Within DFT (LDA), intermetallic YAg2Sn (#225) is found to have a density of states within about 0.2 eV of the Fermi level of 0.322 states/eV per atom, a mean Fermi velocity of 8.382 10⁵ m/s, a shear modulus (Hill average) of 20.54 GPa, a Young's modulus (Hill average) of 57.55 GPa, an elastic constant C11 of 104.5 GPa and an elastic constant C12 of 92.73 GPa.
D022 VAl3 (I4/mmm) (+4.5% uniaxial strain along [110], other dimensions held) was studied in r2SCAN+D3(BJ)-ATM (remark: doubtful), where its density of states within about 0.2 eV of the Fermi level equals 0.168 states/eV per atom.
Within revPBE, TiMoC (titanium molybdenum carbide) (#109) is found to have a density of states within about 0.2 eV of the Fermi level of 0.681 states/eV per atom.
beta-tin Si (I41/amd) was studied in DFT-PBE, where its density of states within about 0.2 eV of the Fermi level equals 0.352 states/eV per atom and its mean Fermi velocity equals 12.69 10⁵ m/s.